Computed values

Formula; Space group; Method; Remark; Formation energy [eV per atom]
TiAgF₆; P1̄; r²SCAN; -; -2.78
TaW₄CrN₆; P6̄m2; MACE-MPA-0 (machine-learned potential); -; -0.40
V₂Ta₂Mo₃; C2/m; AM05; doubtful: it includes the strain energy of another functional's geometry; -0.10
WV₂C; Cmcm; PET-OMat-S (machine-learned potential); -; -0.27